Calculated properties

Calculations on AuIn6Sn2 in No. 189 with DFT (r2SCAN) yield a unscreened plasma energy of free electrons of 5.96 eV, a lowest plasmon of 11.70 eV, a plasmonic quality −ε1/ε2 at 633 nm of 1.2, a sunlight absorbed by an opaque piece of 18 %, a daylight through a 10 nm film of 12 % and a width of hyperbolic range of 0.00 eV.

With r²SCAN+rVV10 shifted to the HSE06 gap, we obtain for Rb3VTeSe3 in R3m a refractive index at 589 nm (across c) of 2.97 and a refractive index at 589 nm (along c) of 3.01.

Calculations on Sr2Rh4InSn3 in No. 115 with DFT (r2SCAN) yield a states at the Fermi level of 0.49 per eV per atom.

With DFT (r2SCAN), we obtain for TiV2Sn in No. 40 an electrons per atom (filled shells, Ti 3d) of 3.0, a band centre from the Fermi level (filled shells, Ti 3d) of -1.59 eV, an electrons per atom (filled shells, V 3d) of 4.0, a band centre from the Fermi level (filled shells, V 3d) of -1.56 eV, an electrons per atom (filled shells, Sn 5s) of 1.3 and a band centre from the Fermi level (filled shells, Sn 5s) of -8.57 eV.

Calculations on V4GaC2Sb in No. 187 with DFT (r2SCAN) yield a mean Bader basin volume (V) of 9.5 Å³, a mean Bader basin volume (Ga) of 19.1 Å³, a mean Bader basin volume (C) of 11.3 Å³ and a mean Bader basin volume (Sb) of 22.2 Å³.

Calculations on SrCuAu in No. 187 with DFT (r2SCAN) yield a reflectance (450 nm) of 49 %, a reflectance (550 nm) of 48 %, a reflectance (633 nm) of 50 % and a reflectance (650 nm) of 49 %.

Calculations on V12ZnGe3 in Pmmm with DFT (r2SCAN) yield a plasma frequency of 1.84 eV, a rms Fermi velocity of 1.32 ×10⁵ m/s, a resistivity times mean free path of 21.1 ×10⁻¹⁶ Ω m², a lowest plasma frequency of 1.67 eV, a highest plasma frequency of 2.05 eV and a resistivity times mean free path along best axis of 18.0 ×10⁻¹⁶ Ω m².

With r²SCAN+rVV10, we obtain for C12H12N6O4 in No. 2 a mean Bader charge (C) of 0.39 e, a mean Bader charge (H) of 0.09 e, a mean Bader charge (O) of -1.19 e and a mean Bader charge (N) of -0.16 e.

With DFT (r2SCAN), we obtain for La3Sc2Ge3 in P63/mcm an electrons per atom (filled shells, La 5d) of 2.2, a band centre from the Fermi level (filled shells, La 5d) of -1.87 eV, an electrons per atom (filled shells, La 4f) of 0.1, a band centre from the Fermi level (filled shells, La 4f) of -1.39 eV, an electrons per atom (filled shells, Sc 3d) of 1.7 and a band centre from the Fermi level (filled shells, Sc 3d) of -1.35 eV.

With DFT (r2SCAN), we obtain for Nb4Rh5Ga in No. 47 a permittivity at 633 nm (ε1) of -1.5 and a permittivity at 633 nm (ε2) of 31.

Calculations on FeCo2Pt3 in No. 65 with DFT (r2SCAN) yield a states at the Fermi level per eV per atom of its element (Fe 3d) of 0.60, a states at the Fermi level per eV per atom of its element (Co 3d) of 0.71 and a states at the Fermi level per eV per atom of its element (Pt 5d) of 0.23.

With r²SCAN + SOC, we obtain for C16H15IN2 in No. 2 a valence spin splitting of 0.00 meV, a valence spin splitting coefficient α of 0.00 eV Å, a conduction spin splitting of 0.00 meV and a conduction spin splitting coefficient α of 0.00 eV Å.

With r²SCAN+rVV10, we obtain for KLiPtCl6 in No. 149 a field gradient Vzz (K) of -1.47 ×10²¹ V/m², a field gradient's asymmetry (K) of 0.00, a quadrupole coupling size (K) of 2.14 MHz, a highest NQR line (K) of 1.07 MHz, a field gradient Vzz (Li) of 0.026 ×10²¹ V/m² and a field gradient's asymmetry (Li) of 0.00.

With DFT (r2SCAN), we obtain for In3Ga7 in C2/m an interband ε2 (3 eV) of 5.9 and an interband ε2 (5 eV) of 1.8.

Calculations on Zr2Co2Pd in No. 127 with DFT (r2SCAN) yield a volume of 16.0 Å³ per atom.

Calculations on Ca2Cu3AgGa4 in No. 115 with DFT (r2SCAN) yield a volume of 18.1 Å³ per atom.

With DFT (r2SCAN), we obtain for CaMg5Ni2 in No. 71 a volume of 20.7 Å³ per atom.

Calculations on CuNiPt2O6 in No. 65 with r²SCAN+U yield a quadrupole coupling size (Ni) of 67.9 MHz and a highest NQR line (Ni) of 34.0 MHz.

Calculations on C22H18N2O4 in No. 2 with r²SCAN + SOC yield a valence spin splitting of 0.00 meV, a valence spin splitting coefficient α of 0.00 eV Å, a conduction spin splitting of 0.00 meV and a conduction spin splitting coefficient α of 0.00 eV Å.

With r²SCAN+rVV10, we obtain for Ra2NCl in No. 166 a bulk over shear modulus of 2.29, a longitudinal sound speed of 3.10 km/s, a transverse sound speed of 1.63 km/s, a mean sound speed of 1.82 km/s, a Debye temperature of 174 K and a minimum lattice thermal conductivity of 0.37 W/(m K).

Calculations on RbCaAs in No. 129 with r²SCAN + SOC yield a valence spin splitting of 0.00 meV, a valence spin splitting coefficient α of 0.00 eV Å, a conduction spin splitting of 0.00 meV and a conduction spin splitting coefficient α of 0.00 eV Å.

Calculations on Ta2CTeSe in No. 156 with r²SCAN+rVV10 yield a shear modulus of 49.6 GPa, a Young's modulus of 120 GPa, a Poisson ratio of 0.21, a density of 10.5 g/cm³, a hydrostatic bulk modulus of 56.7 GPa and a universal anisotropy index of 3.4.

Calculations on K3GdAt6 in No. 5 with r²SCAN+rVV10 yield a volume of 49.0 Å³ per atom.

Calculations on CdSnBi2 in No. 225 with r²SCAN+rVV10 yield an absorption of a small sphere in water (400 to 700 nm) of 5.9 μm²/μm³ and an absorption of a small sphere in water (700 to 1350 nm) of 3.0 μm²/μm³.

Calculations on Hf2ZrNi4As4 in No. 6 with DFT (r2SCAN) yield a bulk modulus of 147 GPa.

With DFT (r2SCAN), we obtain for Sr2IrPd3Sn4 in P-4m2 a nearest neighbours (Ir–Sn) of 2.65 Å, a nearest neighbours (Pd–Sn) of 2.65 Å and a nearest neighbours (Sr–Pd) of 3.47 Å.

Calculations on ordered YIr2Ge0.5Si1.5 in No. 115 with DFT (r2SCAN) (remark: metallic, and in good metals electrons carry most of the heat) yield a bulk over shear modulus of 2.74, a longitudinal sound speed of 5.09 km/s, a transverse sound speed of 2.52 km/s, a mean sound speed of 2.83 km/s, a Debye temperature of 329 K and a minimum lattice thermal conductivity of 0.86 W/(m K).

Calculations on Ni7Pt5 in No. 47 with DFT (r2SCAN) yield a nearest neighbours (Ni–Pt) of 2.47 Å, a nearest neighbours (Ni–Ni) of 2.52 Å and a nearest neighbours (Pt–Pt) of 2.57 Å.

With r²SCAN+U, we obtain for Cs2Cu(SeO4)2 in P-1 a mean Bader charge (Cs) of 0.92 e, a mean Bader charge (Cu) of 1.26 e, a mean Bader charge (Se) of 2.94 e and a mean Bader charge (O) of -1.12 e.

Calculations on C7H14BiNO2S2 in No. 4 with r²SCAN+rVV10 yield an electrons per atom (filled shells, N 2p) of 3.2, a band centre from the valence band top (filled shells, N 2p) of -4.64 eV, an electrons per atom (filled shells, H 1s) of 0.7, a band centre from the valence band top (filled shells, H 1s) of -5.39 eV, an electrons per atom (filled shells, Bi 6s) of 1.9 and a band centre from the valence band top (filled shells, Bi 6s) of -9.40 eV.

Calculations on GdIrIn in No. 189 with DFT (r2SCAN) yield a plasma frequency of 2.47 eV, a rms Fermi velocity of 2.87 ×10⁵ m/s, a resistivity times mean free path of 25.6 ×10⁻¹⁶ Ω m², a lowest plasma frequency of 2.05 eV, a highest plasma frequency of 3.16 eV and a resistivity times mean free path along best axis of 16.5 ×10⁻¹⁶ Ω m².

Calculations on BaCa2LaCu in No. 123 with DFT (r2SCAN) yield an interband ε2 (0.5 eV) of 46, an interband ε2 (0.75 eV) of 35, an interband ε2 (1 eV) of 30, an interband ε2 (1.25 eV) of 25, an interband ε2 (1.5 eV) of 18 and an interband ε2 (2 eV) of 11.